Simulation summary

low-density non-crystalline InGaZnO4 (mass density 4.75 g/cm³), O atom (bonded to 2 In and 2 Zn; 3.71 Å from the defect) at interstitial H (charge -1; as H on metal; nearest metals Ga at 1.6 Å, Zn at 2.1 Å, Ga at 3.2 Å, Zn at 3.4 Å and In at 3.7 Å); HSE06 on r2SCAN geometries (remark: such values missed their lab check; a learned potential made the glass; usually not the lowest form at this charge); ¹⁷O quadrupole coupling constant (C_Q): -1.30 MHz